Calculated properties

## Zr2Al2O7 glass, reaction Al-O + H2 → Al-H + H-O of one molecule with one Al-O bond, at one 1.86 Å bond between the attacked Al (bonded to 5 O) and the leaving O (bonded to 2 Al and 2 Zr, at 90°, 132° and 140° to the bond), selected for its low transition state
r2SCAN on r2SCAN+rVV10 geometries results
remark: the same calculation in r2SCAN+rVV10 missed its lab check on reaction energies; a learned potential made the glass; other bonds change too; the search is unsure in glasses with a metal
ΔE_rxn (vs. free molecule + empty glass, negative = favourable): 0.89 eV

## pristine Rh(111) slab, band of the antisymmetric deformation of CH3 bonded to Al and Rh (one mode per cell) at the reacting site after the step AlMe3 → AlMe2* + Me*, slab model with a cell area of 1.0 nm²
r2SCAN+rVV10 results
remark: not checked against measurements; the product may have lower forms
IR intensity per cell with the field normal to the surface: 0.0 km/mol

## isolated slab with 6 metal-atom layers built from bulk ferroelectric Pca21 Hf0.5Zr0.5O2 in the (100) orientation, polar axis c, Hf and Zr in alternate planes, 1×2 cell, bare, doped with 1 Y for Hf and 1 interstitial H per 51 Å² cell, dopants in the second cation layer at the face with the lower vacuum level before doping
r2SCAN+rVV10 results
remark: not checked against measurements; includes a move of the H to the surface
solution energy, taking up bixbyite Y2O3 and H2O and giving off monoclinic HfO2: -0.943 eV per Y
vacuum-level step of the doped film minus that of the undoped film (each as the originally higher-level face minus the other): 1.49 eV

## niobium trialuminide in I4/mmm, point defect Zr(Al), lowest of the nonequivalent sites, elemental-reference or zero-vacancy-energy bounds for the rich limits, equilibrium with other compounds disregarded
RPBE on r2SCAN geometries results
remark: not checked against measurements
defect formation energy of dissolved Zr, Nb-rich chemical potentials, bulk Zr reference: 0.31 eV
defect formation energy of dissolved Zr, Al-rich chemical potentials, bulk Zr reference: 0.86 eV

## diamond (Fd-3m) with 1.56% of the C atoms replaced by Sb (2.8×10²¹ cm⁻³), without spin-orbit coupling, periodic arrangement of neutral dopant atoms, undoped bulk r2SCAN cell dimensions
HSE06 on r2SCAN geometries results
remark: not checked against measurements
E_F − E_C (rigid-band approximation, undoped host at the same electron concentration): 0.431 eV
DOS(E_F) of the pristine host under equivalent rigid-band electron doping: 1e+22 per eV per cm³

## bixbyite diindium trioxide in Ia-3, point defect Ir(In), In site with 6 O ligands, mean bond length 2.18 Å, net spin moment 3 μB when the charge is +3 and 2 μB when it is +2
HISS results
mass-weighted displacement ΔQ between charge states +3 and +2: 1.91 amu^½ Å
largest single-atom relaxation between charge states +3 and +2: 0.12 Å

## reaction Al(Me-amd)(CH3)2* → Al(CH3)2* + Me-amd* on Al/Cu-terminated η2-CuAl(001) (axes b < c < a), Me-amd: N,N'-dimethylacetamidinate
RPBE//rev-vdW-DF2 results
remark: this method puts whole depositions too far uphill
reaction energy with each species adsorbed separately: -0.46 eV

## zircon-type ZrSiO4, F(O)-H(i) complex, charge -1, spin 1/2, about C1 symmetry, nucleus: F with 1 Si at 1.96 Å, 1 H at 2.03 Å and 2 Zr at 2.25 to 2.30 Å, part of the defect, 2.3 Å from the atom with the most spin
PBEsol on HSE06 geometries results
remark: in a test radical the isotropic part was over 25% off the all-electron value
¹⁹F isotropic hyperfine interaction A_iso: 10.8 MHz
axial component b of the fluorine-19 hyperfine interaction (A∥ = a_iso + 2b): 15.7 MHz

## defect complex V_O + 2 H near the heterointerface of a monoclinic HfO2(001) film on amorphous SiO2, 0.2 Å inside the m-HfO2 layer, measured from interface 1
HSE06 hybrid DFT results
remark: one site in one model; a metastable level; includes a wider rearrangement of the stack; this method missed its lab check
height of the +1/0 charge-state transition level above the valence band maximum of monoclinic HfO2: 2.57 eV

## silicon vacancy (V_Si) in the vicinity of the Si(111)-SiO2 interface, 1.9 Å deep on the Si side of interface 1, 4 Si bonds at the site
HISS results
remark: one site in one model; a metastable level in HSE06; a nearby site is lower; a lower state of another sort isn't counted; the same calculation in HSE06 missed its lab check
energy of the 0/-1 charge transition level above the valence-band maximum of silicon: 1.25 eV

## 3C-carborundum in F-43m, point defect B(Si), total magnetic moment 1 μB for q = 0 and 0 μB for q = -1
HSE06 + one-dimensional multiphonon theory results
remark: from an extrapolated curve; near or past the s-wave limit, so it only shows fast capture; such values missed their lab check badly, and real capture can be far faster
direct nonradiative multiphonon hole capture cross section at T = 300 K, initial charge state -1: 6.2e-13 cm²
direct nonradiative multiphonon hole capture cross section at T = 150 K, initial charge state -1: 1.2e-12 cm²
direct nonradiative multiphonon hole capture cross section at T = 450 K, initial charge state -1: 4.2e-13 cm²
direct multiphonon hole capture coefficient at 300 K for the defect in charge state -1: 5.5e-06 cm³/s
apparent activation energy E_σ for hole capture at charge -1, from the cross-section near 300 K: -0.03 eV

## Ti2AlN in P63/mmc, manganese diffusion by exchange with a vacancy, occupying the Al lattice site, associated with a missing Al atom
RPBE on r2SCAN geometries results
remark: not checked against measurements; activation energies built on it missed their lab check
barrier to migration parallel to the (001) plane: 0.71 eV
energy of the highest solute–vacancy exchange transition state above the lowest-energy solute–vacancy pair: 0.64 eV

## dinickel silicide in Pnma, point defect Cu(i)
r2SCAN meta-GGA results
remark: not checked against measurements
solution energy of Cu relative to bulk Cu: 3.74 eV

## zincblende zinc telluride, point defect P(Zn), q = +1, n_def = 1 × 10²⁰ cm⁻³, no scattering by free carriers
HSE06 (partly with r2SCAN force constants) + T-matrix and Boltzmann transport results
remark: the same calculation in r2SCAN missed its lab check on dopants that give free carriers; the defect's scattering is probably a little low; from a small supercell, whose images affect the defect strongly
k_L (T = 200 K): 8.20 W m-1 K-1
k_L (T = 400 K): 4.98 W m-1 K-1
k_L (T = 600 K): 3.53 W m-1 K-1

## amorphous In-Zn mixed oxide with a molar In-to-Zn ratio of 1:5, Zn atom (bonded to 4 O at 1.94 to 2.01 Å), defect-free quenched configuration #4
LAK on r2SCAN geometries results
remark: such values missed their lab check; a learned potential made the glass
C_Q(⁶⁷Zn): 22.2 MHz

## H at an interstitial site in amorphous In-Sn oxide (In:Sn = 9:1 at. ratio), model 3 (153 atoms/cell)
HSE06 hybrid DFT results
remark: a learned potential made the glass; the activation energy is too high, to judge by measurements on In-Ga-Zn oxides
effective long-range hopping barrier with the deepest site as energy zero, charge +1: 1.25 eV